First-principles data

Fe₂RbTe₃ in C222₁, #20, substitutional cobalt impurity at the iron site, on 1 of 8 sublattice sites / HSE06 / M_tot per cell 1 μ_B / maximum local spin moment 3.621 μ_B